Formula; Space group; Case; Functional; Remark; Oxygen-17 hyperfine interaction tensor eigenvalue closest to zero [MHz]; ¹⁷O A-tensor eigenvalue of intermediate magnitude [MHz]; ¹⁷O A-tensor eigenvalue of largest magnitude [MHz]; Core contribution to the ¹⁷O Fermi contact term [MHz]
α-quartz silicon(IV) oxide; #154; (N_O–Cu_i) defect complex, charge +2, spin 1, about C1 symmetry, nucleus: O with 2 Si at 1.66 to 1.67 Å and 1 Cu at 2.21 Å, 3.33 Å from the atom with the most spin; DFT-HSE06; -; -10.5; -10.6; -25.2; 3.54
baddeleyite-type hafnium(IV) oxide; -; (Al_Hf–V_O) defect complex, charge +2, spin 1/2, on the O site with 3 Hf at a mean 2.08 Å, about C1 symmetry, nucleus: O with 3 Hf at 2.02 to 2.21 Å, 2.56 Å from the atom with the most spin; DFT-HSE06; -; -5.72; -6.09; -34.1; 7.70
α-Al2O3; R-3c; N on O's site next to a vacancy of O, charge +2, spin 1/2, about C1 symmetry, nucleus: O with 4 Al at 1.87 to 1.96 Å, 2.57 Å from the atom with the most spin; DFT-HSE06; -; -3.49; -3.61; -19.8; 4.05
monoclinic gallium sesquioxide; -; V_Ga, charge -1, spin 1, on the Ga site with 4 O at a mean 1.84 Å, about C2h symmetry, nucleus: O with 4 Ga at 1.88 to 2.10 Å, 2.74 Å from the atom with the most spin, mean of 4 alike; DFT-HSE06; -; 0.15; 0.17; -6.99; 1.85
monoclinic ZrO2; P21/c; Mg on Zr's site, charge -1, spin 1/2, about C1 symmetry, nucleus: O with 1 Mg at 2.18 Å and 2 Zr at 2.20 to 2.25 Å, with the most spin; DFT-HSE06; this charge is never the stable one; 84.1; 84.7; -300; 109
indium gallium zinc oxide; #10; Fe_Ga, Ga and Zn ordered in rows, charge 0, spin 5/2, about Cs symmetry, nucleus: O with 1 Fe at 1.89 Å, 2 Zn at 1.97 Å and 1 Ga at 2.17 Å, 1.89 Å from the atom with the most spin; DFT-HSE06; -; -9.19; -10.7; -17.5; 4.74